## InGaO3(11-20)/MgO(100) junction
r2SCAN+rVV10 with HSE06 band edges results
valence offset (film less substrate): -0.235 eV
conduction offset (film less substrate): -3.63 eV